Computed values

orthorhombic VO in Pmmn, no. 59, transition: Néel
functional: HSE06 fit to orders
T_N^MF (HSE06, energy mapping): 1183 K
paramagnetic Curie temperature θ_p by energy-mapping analysis with HSE06: -2323 K
magnon bandwidth from HSE06 energy mapping: 230 meV
magnon velocity from HSE06 energy mapping: 64.0 km s⁻¹